Calculated properties

C5 Hf4 Mo1 (R-3m, rhombohedral) was studied in SOGGA11 (remark: doubtful: the cell's symmetry or starting geometry may have kept it from a lower structure), where its near-Fermi-level density of states (DOS, window half-width ≈ 0.4 eV) equals 0.205 states/eV per atom.